half-Heusler BiNiY (space group F-43m, #216) by DFT (PBEsol) -> Poisson's ratio (Voigt–Reuss–Hill average) 0.244, vL (polycrystal) 4.235 km s⁻¹, transverse acoustic velocity vT in polycrystalline form 2.465 km s⁻¹, elastic Debye temperature θD 291.5 K
cubic lead selenide (space group Fm-3m, #225), keeping the PbS lattice by DFT (r2SCAN) -> Poisson's ratio (Voigt–Reuss–Hill average) 0.303, vL (polycrystal) 3.760 km s⁻¹, transverse acoustic velocity vT in polycrystalline form 1.999 km s⁻¹, elastic Debye temperature θD 222.6 K; vs experimental value: unstrained PbSe (Fm-3m): Poisson's ratio = 0.27 (polycrystal), longitudinal speed of sound = 3200 m/s (300 K, ultrasonic pulse-echo), transverse speed of sound = 1750 m/s, or 1.75 km/s (300 K, ultrasonic pulse-echo), Debye temperature = 156 K (0 K)
zinc-blende cadmium telluride, keeping the HgTe lattice by WC -> Poisson's ratio (Voigt–Reuss–Hill average) 0.330, vL (polycrystal) 3.162 km s⁻¹, transverse acoustic velocity vT in polycrystalline form 1.594 km s⁻¹, elastic Debye temperature θD 163.3 K; vs experimental value: unstrained CdTe (F-43m): longitudinal speed of sound = 3.08 km/s; unstrained CdTe (sphalerite, F-43m): Debye temperature = 163 K (0 K); unstrained CdTe (zincblende, F-43m): Poisson's ratio = 0.41, transverse speed of sound = 1.7 km/s (300 K)
rock-salt zirconium carbide by r2SCAN+rVV10 -> Poisson's ratio (Voigt–Reuss–Hill average) 0.201, vL (polycrystal) 8.424 km s⁻¹, transverse acoustic velocity vT in polycrystalline form 5.154 km s⁻¹, elastic Debye temperature θD 720.0 K; vs experimental value: Poisson's ratio = 0.2 (single crystal, 298 K), longitudinal speed of sound = 8.24 km/s (298 K), Debye temperature = 649 K (calorimetric, per gram-atom of alloy, low-temperature heat capacity)
half-Heusler PtTiGe (space group F-43m, #216) by DFT (PBEsol) -> Poisson's ratio (Voigt–Reuss–Hill average) 0.330, vL (polycrystal) 5.013 km s⁻¹, transverse acoustic velocity vT in polycrystalline form 2.526 km s⁻¹, elastic Debye temperature θD 326.4 K
cubic PbLiH3 (space group Pm-3m, #221) by DFT-LDA -> Poisson's ratio (Voigt–Reuss–Hill average) 0.316, vL (polycrystal) 3.343 km s⁻¹, transverse acoustic velocity vT in polycrystalline form 1.732 km s⁻¹, elastic Debye temperature θD 267.6 K
cubic zirconia (space group Fm-3m, #225) by DFT (r2SCAN) -> Poisson's ratio (Voigt–Reuss–Hill average) 0.304, vL (polycrystal) 8.148 km s⁻¹, transverse acoustic velocity vT in polycrystalline form 4.321 km s⁻¹, elastic Debye temperature θD 646.4 K; vs experimental value: Poisson's ratio = 0.31 (cubic, 298 K); ZrO2 (phase not stated): longitudinal speed of sound = 7.02 km/s (ceramic, sample density 5.70 g/cm3), transverse speed of sound = 3660 m/s (ceramic, sample density 5.70 g/cm3)
cubic strontium hafnate (space group Pm-3m, #221), keeping the SrRuO3 lattice by DFT (PBEsol) -> Poisson's ratio (Voigt–Reuss–Hill average) 0.300, vL (polycrystal) 7.578 km s⁻¹, transverse acoustic velocity vT in polycrystalline form 4.047 km s⁻¹, elastic Debye temperature θD 588.6 K; vs experimental value: unstrained SrHfO3 (orthorhombic perovskite, Pnma): longitudinal speed of sound = 6118 m/s (ceramic, 298 K, 91% dense, ultrasonic pulse-echo), transverse speed of sound = 3531 m/s (ceramic, 298 K, 91% dense, ultrasonic pulse-echo), Debye temperature = 490 K (ceramic, from elastic constants, 91% dense, ultrasonic pulse-echo)